First-principles data

- intermetallic Ti2Ni4CdGa [P4/mmm, no. 123]: SG4 average DOS within approximately ±0.4 eV of the Fermi level 0.981 states/eV per atom
- intermetallic TiV5Sn2 [P-4m2, no. 115]: r²SCAN+SOC average DOS within approximately ±0.4 eV of the Fermi level 1.294 states/eV per atom
- intermetallic RuCu3Al8 [Pm-3m, no. 221]: AM05 average DOS within approximately ±0.4 eV of the Fermi level 0.416 states/eV per atom
- hafnium zirconium niobium nitride HfZr4NbN6 [P3m1, no. 156], neutral V_N (site 1 of 6), 36-atom cell: GGA-PBEsol average DOS within approximately ±0.4 eV of the Fermi level 0.345 states/eV per atom
- rock-salt scandium monoselenide, Ti_Sc, 1 in 16: HSE average DOS within approximately ±0.4 eV of the Fermi level 0.470 states/eV per atom, spin polarisation in the vicinity of the Fermi level -6.70 %
- Zr8Al4CN3 [P-3m1, no. 164], F_N (site 2 of 2), 1 in 9: GGA-PBEsol average DOS within approximately ±0.4 eV of the Fermi level 0.424 states/eV per atom
- hafnium tantalum selenide Hf2TaSe6, neutral Ta_Hf in a sheet, 36-atom cell: r²SCAN average DOS within approximately ±0.4 eV of the Fermi level 0.327 states/eV per atom
- intermetallic Mg4PdZn2 [R-3m, no. 166], Pb_Mg (7-fold site), 1 in 16: r²SCAN+rVV10 average DOS within approximately ±0.4 eV of the Fermi level 0.314 states/eV per atom